DFT results

## BaCaAs (barium calcium arsenide) in #139
r2SCAN+rVV10 results
ΔE$_f$: -1.18 eV/atom

## intermetallic YGa in #63
r2SCAN+rVV10 results
maximum on-site magnetic moment: 0.10 Bohr magnetons
saturation magnetisation μ_0M_s: 0.06 T
abs(P(E$_F$)): 42 %
energetic preference for ferromagnetism over the lowest-lying alternative ordering: 11 meV per magnetic atom